Calculated properties

## D019 WCo3 (P63/mmc, no. 194), -1.2% (0001) biaxial strain
hybrid DFT (HSE06) results
remark: doubtful
elastic strain energy: 6.569 meV per atom
mean biaxial stress (tension positive): -8.123 GPa

## hexagonal tungsten silicide (P6222, no. 180), +1.6% strain along [1-100], no Poisson relaxation
DFT (r2SCAN) results
elastic strain energy: 4.616 meV per atom
uniaxial normal stress (compression negative): 6.813 GPa

## lead zirconate titanate 50/50 (Pmm2, no. 25), +1.5% (001) biaxial strain, out-of-plane dimension fixed
DFT (PBEsol) results
elastic strain energy: 5.269 meV per atom
mean biaxial stress (tension positive): 4.426 GPa

## Sr2Pd2Al (Fdd2, no. 43), +1% (001) biaxial strain
PET-OMat-S (machine-learned potential) results
elastic strain energy: 1.355 meV per atom
mean biaxial stress (tension positive): 0.839 GPa

## Ba2LaTaO6 (R-3, no. 148), +1.5% strain along [1-100], no Poisson relaxation
MACE-MPA-0 (machine-learned potential) results
elastic strain energy: 1.898 meV per atom
uniaxial normal stress (compression negative): 2.650 GPa

## Al5B2P2As5 (R3m, no. 160), +3% (0001) biaxial strain
DFT (PBEsol) results
elastic strain energy: 17.80 meV per atom
mean biaxial stress (tension positive): 4.671 GPa

## Rh2O3(II)-type Fe2O3 (Pbcn), -0.75% biaxial strain in the (100) plane
rigid-ion Morse (force field) results
elastic strain energy: 1.493 meV per atom
mean biaxial stress (tension positive): -3.466 GPa

## CoAg4Cu3 (P3m1, no. 156), -0.75% (10-10) biaxial strain
EAM (force field) results
elastic strain energy: 0.834 meV per atom
mean biaxial stress (tension positive): -1.219 GPa

## triclinic bismuth orthoniobate, +1% (010) biaxial strain
PET-OMat-S (machine-learned potential) results
elastic strain energy: 1.252 meV per atom
mean biaxial stress (tension positive): 1.405 GPa

## α-chromium metal, -1% (001) biaxial strain
MEAM (force field) results
elastic strain energy: 2.887 meV per atom
mean biaxial stress (tension positive): -3.886 GPa

## Sc4GeSe3 (P2/c), -2% biaxial strain in the (001) plane
PET-MAD-S 1.6 (machine-learned potential) results
elastic strain energy: 7.370 meV per atom
mean biaxial stress (tension positive): -2.856 GPa

## ScAgV2O7 (C2, no. 5), -2.4% [100] uniaxial strain
DFT (r2SCAN) results
elastic strain energy: 2.284 meV per atom
uniaxial normal stress (compression negative): -2.058 GPa